Simulation summary

hexagonal U₂Al₃C₄ (#194) by r²SCAN → formation energy -0.30 eV per atom
tetragonal Mn₂SnO₆ (#136) by PBE → formation energy -1.60 eV per atom
monoclinic Mn₇S₂Cl₁₀ (#10) by r²SCAN+U+rVV10 → formation energy -1.50 eV per atom
orthorhombic rubidium tetrachlorocobaltate (#62) by r²SCAN+U+rVV10 → formation energy -1.77 eV per atom
orthorhombic TiTaFeB₂ (#65) by r²SCAN → formation energy -0.72 eV per atom
cattierite (cobalt disulfide) by r²SCAN → formation energy -0.46 eV per atom [experimental value: formation enthalpy -36.6 kcal/mol (pyrite, 298 K)]
orthorhombic Cs₄Cu₂O₃ (#44) by PBEsol → formation energy -0.97 eV per atom
monoclinic barium pentafluoroaluminate (#15) by r²SCAN → formation energy -4.03 eV per atom